DFT results

trigonal Sr₂H₃I (P3̄m1, #164), substitutional sulfur impurity at the iodine site, 1 out of 4 | RPBE (remark: doubtful: the moment doesn't fit the electron count, so bands are partly filled on this k-mesh) | total magnetic moment per cell 0.553 Bohr magnetons | highest spin moment of any atom 0.027 Bohr magnetons
WMo3N4 (P-3m1), neutral W vacancy, 32-atom cell | GGA-PBE | near-Fermi-level density of states (DOS, window half-width ≈ 0.4 eV) 0.396 states/eV per atom
TiTaC2 (R-3m), (11-20) surface, 7.7 Å film | GGA-PBE (remark: doubtful: it includes the strain energy of another functional's geometry) | surface formation energy 3.6 J m⁻²
trigonal VTaNbC₃ (P3m1, #156), neutral vanadium-site vacancy, 24-atom cell, chemical potentials of the pure elements | GGA-PBE (remark: doubtful: it includes the strain energy of another functional's geometry) | ΔE_f 4.3 eV